Calculations on lutetium hafnium sulfide (Lu2Hf3S9) [C2/m] with r²SCAN+D4 yield a net magnetization of 0.00 μB/atom.
With r2SCAN, we obtain for the Cs-Li-Pt-In compound CsLi2Pt6In9 [P4/nmm] a net magnetization of 0.00 μB/atom.
Calculations on BaSr8CaBe4Ti2N12 [P4/nmm] with r2SCAN yield a net magnetization of 0.00 μB/atom.
Calculations on the Pt-Cu-Al compound Pt4CuAl [P2/m] with r2SCAN yield a net magnetization of 0.00 μB/atom.
Calculations on iridium antimonide (IrSb) [P63/mmc] with r2SCAN yield a net magnetization of 0.00 μB/atom.
With r2SCAN, we obtain for Na2GeMoO6 [P-31c] a net magnetization of 0.00 μB/atom.
With PBEsol, we obtain for Hf2N2Te [I4/mmm] a net magnetization of 0.00 μB/atom.
With r²SCAN+rVV10, we obtain for Sn2SeS [P21/m] a net magnetization of 0.00 μB/atom.
Calculations on Ga7RhO11F2 [C2/m] with r²SCAN+rVV10 yield a net magnetization of 0.00 μB/atom.
With r2SCAN, we obtain for Ag2TiTeO6 [R3] a net magnetization of 0.00 μB/atom.
With r2SCAN, we obtain for YBi3O6 [R3] a net magnetization of 0.00 μB/atom.
Calculations on K2Zn2Al7P9 [Imm2] with r²SCAN+rVV10 yield a net magnetization of 0.00 μB/atom.
With r2SCAN, we obtain for strontium platinum oxide (Sr2PtO4) [Pbca] a net magnetization of 0.00 μB/atom.
With r2SCAN, we obtain for Zn5O4S [Cmc21] a net magnetization of 0.00 μB/atom.
With r2SCAN, we obtain for zinc beryllium sulfide (Zn24Be3S26) [Cm] a net magnetization of 0.00 μB/atom.
Calculations on Ni6Hg2Cd2Zn3Al2 [Cmmm] with r2SCAN yield a net magnetization of 0.00 μB/atom.
With rev-vdW-DF2, we obtain for Ga8SnO12F4 [C2/m] a net magnetization of 0.00 μB/atom.
Calculations on zirconium aluminum carbide (Zr3Al4C6) [R-3m] with r2SCAN yield a net magnetization of 0.00 μB/atom.
Calculations on Mg24PN15 [R-3] with r²SCANh yield a net magnetization of 0.00 μB/atom.
Calculations on the Ni-Rh-Pt-Ag compound Ni2Rh3Pt10Ag3 [P-3m1] with r2SCAN yield a net magnetization of 0.29 μB/atom.
Calculations on NiRu2Os7Cu6Zn2H2 [P3m1] with r2SCAN yield a net magnetization of 0.00 μB/atom.
With r2SCAN, we obtain for Mn3Al [I4/mmm] a net magnetization of 0.51 μB/atom.
With r²SCAN+rVV10, we obtain for CdIn4Sb4Se [R3m] a net magnetization of 0.00 μB/atom.
With r²SCAN+rVV10, we obtain for lead sulfide (PbS) [P21/c] a net magnetization of 0.00 μB/atom.